Calculated properties

| Crystal | Space group | Method | V/N [Å³/atom] |
|---|---|---|---|
| anti-Ruddlesden-Popper Sr4P2O | I4/mmm | SevenNet-l3i5 (machine-learned potential) | 26.8 |